Computed values

monoclinic WO3 (P21/c), neutral O vacancy defect (site 2 of 6), supercell size: 32 atoms, chemical potential limit: W-rich by GGA-PBEsol (remark: doubtful: the cells may differ in a second way, such as a distortion that only some of them made, so their differences needn't come from the stated change) → energy of formation 1.43 eV
YScO3 (P-1), neutral antisite Y on the Sc sublattice, pure-element reservoirs, 30-atom supercell by GGA-PBEsol (remark: doubtful: it relaxed to a cell whose proportions differ from the given one's by over 8%) → energy of formation -0.04 eV
HfTa2NbC4 (Cmmm), neutral Hf vacancy, 32-atom cell, from the pure elements by r²SCAN → energy of formation 5.48 eV
orthorhombic BaTiO3, neutral Ti vacancy defect, pure-element reservoirs, 30-atom supercell by SevenNet-0 (machine-learned potential) → energy of formation 13.37 eV
MgGeN2 (R3m), neutral N interstitial, pure-element reservoirs, 28-atom supercell by GGA-PBEsol → energy of formation 2.74 eV
InGa2AlO6 (R3), neutral antisite In on the Ga sublattice (site 2 of 2), pure-element reservoirs, 40-atom supercell by GGA-PBE → energy of formation 1.28 eV
KPt2Se3 (R-3m), neutral K vacancy, 24-atom cell, from the pure elements by WC (remark: doubtful: it includes the strain energy of another functional's geometry) → energy of formation 2.85 eV
In3P2As (P3m1), neutral antisite P on the As sublattice, pure-element reservoirs, 24-atom supercell by GGA-PBEsol → energy of formation -0.05 eV
Ti5Nb2N7 (C2/m), neutral N vacancy defect (site 4 of 4), pure-element reservoirs, 42-atom supercell by GGA-PBE → energy of formation 2.10 eV
Co2Al5 (P63/mmc), neutral Co interstitial, 28-atom cell, Co-rich by AM05 (remark: doubtful: it includes the strain energy of another functional's geometry) → energy of formation 0.60 eV
SnGe2SiO8 (P2), neutral O vacancy (site 4 of 4), 24-atom cell, from the pure elements by MACE-MPA-0 (machine-learned potential) → energy of formation 4.06 eV
wurtzite AlP, neutral interstitial O atom, supercell size: 48 atoms, chemical potential limit: P-rich by r²SCAN+D3(BJ)-ATM → energy of formation -1.84 eV
NbWSe3Te (P3m1), neutral Se vacancy (site 2 of 3), 24-atom cell, from the pure elements by GGA-PBE (remark: doubtful: it includes the strain energy of another functional's geometry) → energy of formation 2.29 eV
Hf3Zr2S10 (P-3m1), neutral Hf vacancy (site 2 of 2), 45-atom cell, from the pure elements by vdW-DF2 (remark: doubtful: it includes the strain energy of another functional's geometry) → energy of formation 7.31 eV
Zn2SSe (P-4m2), neutral S vacancy defect, pure-element reservoirs, 32-atom supercell by MACE-MPA-0+D3(BJ) (machine-learned potential) → energy of formation 3.99 eV
WSi2 (Immm), neutral W vacancy, under -0.5% of biaxial strain in the (100) plane, 27-atom cell, Si-rich by MACE-MPA-0 (machine-learned potential) → energy of formation 1.83 eV